First-principles data

Within SCAN+rVV10, Te-site Sb (Sb_Te) (next to 4 Tl and 2 Zr) in Tl4ZrTe4 [C2/m] (site fraction 1/12) (remark: doubtful) is found to have a substitutional energy of 1.34 eV. the PtCoGe(11-20) surface [P3m1] (4.0 Å thick) was studied in PBEsol+DMFT, where its largest screened d-shell local moment in the paramagnetic phase equals 1.656 Bohr magnetons and its largest equal-time local magnetic moment of any d shell equals 1.876 Bohr magnetons. The (101) surface of VWGe4 [P4/mmm] (9.1 Å film) was studied in PET-OMat-S (machine-learned potential), where its γ_surf equals 1.43 J/m^2. the Pt5Ni4(001) surface [C2/m] (7.6 Å thick) was studied in r2SCAN+rVV10, where its electron work function equals 4.83 eV. the Ca2Fe2Ge2N(010) surface [C2/m] (3.9 Å thick) was studied in r2SCAN, where its average distance from each atom to its closest neighbor equals 2.078 Å, its slab thickness d between the centres of the outermost atoms equals 2.381 Å and its shortest nearest-neighbor distance equals 1.677 Å. Within r2SCAN+rVV10, Zn-site In (In_Zn) (site 3 of 3) in Sr2Pd4Zn5 [Fmmm] (site fraction 1/15) is found to have a substitutional energy of 0.08 eV. AlB2-type tantalum diboride [P6/mmm] was studied in vdW-DF3-opt1, where its DOS within ~0.4 eV of E_F equals 0.315 states/eV per atom. Within MACE-MPA-0 (machine-learned potential), a neutral vacant As site (Va_As) in xenotime-type scandium arsenate (36-atom cell, chemical potentials of the pure elements) is found to have a defect formation energy of 7.50 eV.